First-principles data

- hydroxylated bixbyite In2O3(111), with 3.4 bridging OH per nm², surface O atom (bonded to 2 H and In; donating 2 H bonds to O; 0.7 Å above the adsorbate-free surface's top heavy atom) beside reacted hexafluoroacetylacetone (enol) (split into C5HF6O2 (on In) and H (on O)), coverage 0.56 per nm²: r2SCAN+rVV10 (remark: other products may be lower) shortest O-H bond distance 0.97 Å, distance from O to its farthest bonded H neighbor 0.99 Å, d_O-In 2.29 Å, min. donated HB length (H···O) 1.75 Å